{"formula": "Ti2TaC2N", "sg": "#164", "case": "(10-10) face, 8.0 Å film", "xc": "N12", "average DOS within approximately ±0.2 eV of the Fermi level [states/eV per atom]": 0.450}
{"formula": "Hf2CoNi6", "case": "thin film exposing the (001) face, about 12 Å thick (on the ordered crystal's own axes), with Ru for the outermost Ni", "xc": "HSE06", "average DOS within approximately ±0.2 eV of the Fermi level [states/eV per atom]": 0.598}
{"formula": "MgTiZn2", "case": "thin film exposing the (110) face, about 9 Å thick, with Cd for the outermost Mg", "xc": "PBEsol", "average DOS within approximately ±0.2 eV of the Fermi level [states/eV per atom]": 0.709}
{"formula": "Ag2CuInSe4", "sg": "#121", "case": "(100) face, 10.7 Å film", "xc": "r2SCAN", "average DOS within approximately ±0.2 eV of the Fermi level [states/eV per atom]": 0.498}
{"formula": "ordered Hf0.8Ti0.2N", "sg": "#87", "case": "(001) face, 8.9 Å film", "xc": "r2SCAN", "average DOS within approximately ±0.2 eV of the Fermi level [states/eV per atom]": 0.396}
{"formula": "MgPt2Al", "sg": "#139", "case": "(100) face, 10.2 Å film", "xc": "PBEsol", "average DOS within approximately ±0.2 eV of the Fermi level [states/eV per atom]": 0.425}
{"formula": "LaIn6", "sg": "#125", "case": "(101) face, 7.8 Å film", "xc": "PBEsol", "remark": "doubtful", "average DOS within approximately ±0.2 eV of the Fermi level [states/eV per atom]": 0.460}
{"formula": "Y5NiAu4", "sg": "P4/mmm", "xc": "AM05", "average DOS within approximately ±0.2 eV of the Fermi level [states/eV per atom]": 0.657}
{"formula": "Cu2In2Sb", "sg": "C2/m", "case": "(110) surface, 10.5 Å film", "xc": "PBEsol", "average DOS within approximately ±0.2 eV of the Fermi level [states/eV per atom]": 0.326}
{"formula": "YMn2B2", "sg": "#139", "xc": "HSE06", "average DOS within approximately ±0.2 eV of the Fermi level [states/eV per atom]": 0.341, "spin polarisation near the Fermi level [%]": -10.10, "largest on-site spin moment [μ_B]": 2.710}
{"formula": "Ti3Ni2Si4", "sg": "#12", "xc": "AM05", "average DOS within approximately ±0.2 eV of the Fermi level [states/eV per atom]": 0.493}
{"formula": "HfTa2Ge2", "sg": "P4/mbm", "xc": "r²SCAN+SOC", "average DOS within approximately ±0.2 eV of the Fermi level [states/eV per atom]": 0.222}
{"formula": "LaPdIn2", "sg": "#63", "case": "(001) face, 18.7 Å film", "xc": "r²SCAN+D3(BJ)+SOC", "average DOS within approximately ±0.2 eV of the Fermi level [states/eV per atom]": 0.553}
{"formula": "SrScSn", "sg": "#129", "case": "(100) face, 9.5 Å film", "xc": "WC", "average DOS within approximately ±0.2 eV of the Fermi level [states/eV per atom]": 1.379}
{"formula": "ordered Mg1.5Zn0.5Au", "sg": "#123", "xc": "MVS", "average DOS within approximately ±0.2 eV of the Fermi level [states/eV per atom]": 0.266}
{"formula": "Sn2Si3C4Ge", "sg": "#44", "case": "(010) face, 6.9 Å film", "xc": "r2SCAN", "average DOS within approximately ±0.2 eV of the Fermi level [states/eV per atom]": 0.168}
{"formula": "KPrO2", "sg": "R-3m", "xc": "HSE06", "average DOS within approximately ±0.2 eV of the Fermi level [states/eV per atom]": 0.466, "spin polarisation near the Fermi level [%]": 100, "largest on-site spin moment [μ_B]": 1.906}
{"formula": "HfZr4N", "sg": "P-1", "case": "(110) surface, 7.4 Å film", "xc": "PBEsol", "average DOS within approximately ±0.2 eV of the Fermi level [states/eV per atom]": 0.994}
{"formula": "Ta4FeCo", "sg": "I422", "case": "(100) surface, 6.0 Å film", "xc": "HSE06", "remark": "doubtful: the k-mesh, or the interpolation on it, may be too coarse", "average DOS within approximately ±0.2 eV of the Fermi level [states/eV per atom]": 0.699}
{"formula": "AgCu7", "sg": "#139", "case": "(100) face, 7.3 Å film", "xc": "PBEsol", "average DOS within approximately ±0.2 eV of the Fermi level [states/eV per atom]": 0.332}
{"formula": "Ti4Mo3", "sg": "#8", "case": "(010) face, 6.3 Å film", "xc": "HSE06", "average DOS within approximately ±0.2 eV of the Fermi level [states/eV per atom]": 0.875}
{"formula": "CaZn2Sn2", "sg": "I4/mmm", "case": "(100) surface, 9.0 Å film", "xc": "PBEsol", "average DOS within approximately ±0.2 eV of the Fermi level [states/eV per atom]": 0.401}
{"formula": "DyPtSb", "sg": "F-43m", "xc": "WC", "average DOS within approximately ±0.2 eV of the Fermi level [states/eV per atom]": 2.628, "⟨vF⟩ [10⁵ m/s]": 0.296, "spin polarisation near the Fermi level [%]": -95.99, "largest on-site spin moment [μ_B]": 5.058}
{"formula": "IrZn2Ge", "sg": "#194", "case": "(0001) face, 16.4 Å film", "xc": "LDA+SOC", "average DOS within approximately ±0.2 eV of the Fermi level [states/eV per atom]": 0.209}
{"formula": "YbZnSn", "case": "(11-20) film, about 9 Å thick", "xc": "BEEF-vdW", "average DOS within approximately ±0.2 eV of the Fermi level [states/eV per atom]": 0.319}
{"formula": "MnFeCoNi", "sg": "#119", "xc": "TASK", "average DOS within approximately ±0.2 eV of the Fermi level [states/eV per atom]": 0.821, "⟨vF⟩ [10⁵ m/s]": 2.919, "spin polarisation near the Fermi level [%]": -70.46, "largest on-site spin moment [μ_B]": 3.547}
{"formula": "Heusler TaNi2Al", "case": "(110) face, 6.3 Å film", "xc": "r²SCAN+rVV10", "average DOS within approximately ±0.2 eV of the Fermi level [states/eV per atom]": 0.856}
{"formula": "TaRuCo2", "sg": "#139", "xc": "HISS", "average DOS within approximately ±0.2 eV of the Fermi level [states/eV per atom]": 0.430, "⟨vF⟩ [10⁵ m/s]": 5.408}
{"formula": "HgBi2", "sg": "#164", "xc": "r²SCAN+D4", "average DOS within approximately ±0.2 eV of the Fermi level [states/eV per atom]": 0.273}
{"formula": "Au6In3Sb2", "sg": "#14", "case": "(001) face, 9.8 Å film", "xc": "r2SCAN", "remark": "doubtful: the cells may differ in a second way, such as a distortion that only some of them made, so their differences needn't come from the stated change", "average DOS within approximately ±0.2 eV of the Fermi level [states/eV per atom]": 0.366}
{"formula": "Ca2LaAu2", "sg": "#127", "xc": "r²SCAN+SOC", "remark": "doubtful", "average DOS within approximately ±0.2 eV of the Fermi level [states/eV per atom]": 0.651}
{"formula": "NiTi", "sg": "#62", "case": "(001) face, 10.1 Å film", "xc": "r2SCAN", "average DOS within approximately ±0.2 eV of the Fermi level [states/eV per atom]": 0.994}